Computed values

Pd2P in P31m, Zn substituting for Pd (11-fold site), 1 in 18 by HISS => near-Fermi-level density of states (DOS, window half-width ≈ 0.4 eV) 0.329 states/eV per atom
Co<sub>3</sub>Fe<sub>2</sub>(0001) surface in R-3m, No. 166, 12.1 Å thick film by DFT (PBEsol) => workfunction 4.41 eV
Al6NP4As in Pm, neutral Al vacancy (site 4 of 6), 48-atom cell by r2SCAN meta-GGA => average outward breathing displacement of the defect's nearest neighbours -0.151 Å, largest host-atom relaxation distance 0.314 Å
Br<sub>6</sub>PoRb<sub>2</sub>(111) surface in Fm-3m, No. 225, 12.5 Å thick film by HSE06 hybrid DFT => theoretical bandgap 3.45 eV
CdCsLiO<sub>2</sub>(010) surface in P-1, No. 2, 16.9 Å thick film by DFT (PBEsol) => EA 2.38 eV
Ba<sub>5</sub>Nb<sub>3</sub>O<sub>15</sub>Ta in P3m1, No. 156 by DFT (PBEsol) => volume 14.1 A^3/atom
AlNb<sub>2</sub>Ru<sub>6</sub>Ti<sub>3</sub> in Pmm2, No. 25, neutral missing titanium atom (next to 1 Al, 1 Nb, 8 Ru and 4 Ti), supercell size: 24 atoms, reference: pure elements by DFT (PBEsol) => energy of formation 3.58 eV
Fe4Co in Fmmm, (010) surface, 4.0 Å film by HSE06 hybrid DFT (remark: doubtful) => electron spin polarization in an energy window around E<sub>F</sub> -56.25 %
La<sub>5</sub>SnZn<sub>2</sub> in I4/mcm, No. 140, neutral missing lanthanum atom (14-fold site), supercell size: 32 atoms by r2SCAN meta-GGA => average outward breathing displacement of the defect's nearest neighbours -0.021 Å, largest host-atom relaxation distance 0.387 Å
Ag4Cu3 in R3m, neutral Cu vacancy (site 1 of 3), 28-atom cell, Ag-rich by DFT (PBEsol) (remark: doubtful: the reference from which the result counts may be unsound) => energy of formation 1.08 eV
Mg<sub>5</sub>Ni<sub>4</sub>Sr<sub>2</sub>Zn in Cmmm, No. 65 by DFT (PBEsol) (remark: doubtful: the cell and its end members may not have kept one structure) => E<sub>mix</sub> (ref. SrNi<sub>2</sub>Zn<sub>3</sub> and SrNi<sub>2</sub>Mg<sub>3</sub>, both P6/mmm) -1.516 meV per atom
AsRhS in Pca2<sub>1</sub>, No. 29, ruthenium substituting for rhodium, 1 out of 8 by EV93 => theoretical maximum bandgap in the neighbourhood of the Fermi energy 1.129 eV, theoretical energy gap between occupied and unoccupied states 0.000 eV [expt.: undoped AsRhS (phase not stated): band gap 1.2 eV]
RuV<sub>2</sub> in P-3m1, No. 164 by PET-OMat-S (machine-learned potential) => lowest q = 0 optical phonon frequency ν<sub>opt</sub> (minus sign if imaginary) 209.7 1/cm
NbSe<sub>4</sub>(100) surface in P4/mcc, No. 124, 17.6 Å thick film by r2SCAN meta-GGA (remark: doubtful: it includes the strain energy of another functional's geometry) => surface energy γ 0.10 J/m^2
CoFe<sub>2</sub>Mn<sub>2</sub>NiPd<sub>2</sub> in Fmmm, No. 69 by MACE-MPA-0 (machine-learned potential) => volume 13.1 A^3/atom
Li<sub>12</sub>Nb<sub>4</sub>O<sub>13</sub>P in P1, No. 1 by DFT (PBEsol) (remark: doubtful) => maximum local spin moment 0.118 μ_B